DFT results

When C10H10N8 (P21/c) is calculated with r2SCAN+rVV10, the mean atomic volume is 9 Å^3/atom.
When BaCd(SO4)2 (C2/m) is calculated with r2SCAN meta-GGA, the mean Bader charge on barium atoms is 1.73 e, the mean Bader charge on cadmium atoms is 1.51 e, the mean Bader charge on sulfur atoms is 4.08 e and the mean Bader charge on oxygen atoms is -1.43 e.
When MnSe (P4/nmm) is calculated with r2SCAN+rVV10, the principal EFG component Vzz at the Mn site is 3.00 ×10²¹ V/m², the η of the EFG at Mn is 0.00, the Mn quadrupolar coupling constant CQ (absolute value) is 24.0 MHz, the highest Mn NQR frequency is 7.19 MHz, the principal EFG component Vzz at the Se site is -3.63 ×10²¹ V/m² and the η of the EFG at Se is 0.00.
We ran r2SCAN+rVV10 on hexagonal Sb2Te (P-3m1) and found that its Te 5p orbital occupancy per atom is 4.2 and its centroid of the occupied Te 5p PDOS (EF = 0) is -3.40 eV.